1. Ge₂ZrF₈ [C2/m], atomically thin sheet, 1-layer: HISS computed Eg^dir 6.692 eV
2. Ba2TiSe4 [P21/m], neutral Se vacancy (site 2 of 3), 28-atom cell: HSEsol computed largest energy gap near the Fermi level 1.202 eV, computed energy gap between occupied and unoccupied states 1.067 eV, total spin magnetic moment of the cell 2 μ_B, maximum local spin moment 1.223 μ_B
3. Nb₄GaC₂P [P6̄m2], neutral Nb self-interstitial (Nbᵢ), 32-atom supercell, referenced to the pure elements: HSE06 hybrid DFT (remark: doubtful: it includes the strain energy of another functional's geometry) energy of formation 1.46 eV
4. TaSi₆C₇ [R3m]: HSE03 (remark: doubtful: the average over energy may be far from the value at the Fermi level itself, and can even change the other way) near-Fermi-level density of states (DOS, window half-width ≈ 0.4 eV) 0.121 states/eV per atom